First-principles data

Crystal	Space group	Case	Functional	Average screening-induced shift of the tantalum 4f7/2 level [eV]
tetragonal Ta2LaLi2O7	I4/mmm, tetragonal	element: Ta	DFT-r2SCAN	-0.14